Calculated properties

We ran r²SCAN on monoclinic (P21/c) HfO2 with N on 3.12% of the anion sites and compensating vacancies on 1.56% of the O sites (clamped to the polar phase's (001) plane at -2% biaxial strain, in its own lowest orientation, Hf32O61N2 cell) (remark: not checked against measurements) and found that its direction-averaged clamped-strain static permittivity is 16.8, its ε⊥ at constant strain (long axis ∥ film normal, twofold axis in the film plane) is 15.0, its mean electronic dielectric constant is 4.65, its smallest principal component of the clamped static dielectric tensor is 14.4, its intermediate principal low-frequency dielectric constant at constant strain, ionic plus electronic is 17.9 and its ε_max^S (static, largest principal value) is 18.1. We ran r²SCAN+rVV10 on a surface Si atom (bonded to 3 Co and 2 Si, and to Cl and W of the adsorbate; level with the adsorbate-free surface's top heavy atom; one of 2 alike) beside intact adsorbed WCl5 on clean Si-Co-Si trilayer-terminated CoSi₂(111) (adsorbed at a surface density of 0.91 × 10¹⁴ per cm²) (remark: may be in another magnetic state; at best metastable, as a reacted form is lower) and found that its length of the shortest silicon–cobalt bond is 2.24 angstrom, its longest Si–Co bond length is 2.29 angstrom, its shortest Si–Si bond length is 2.58 angstrom, its length of the longest silicon–silicon bond is 2.59 angstrom, its bond length between surface Si and adsorbate Cl is 2.27 angstrom and its bond length between surface Si and adsorbate W is 2.87 angstrom.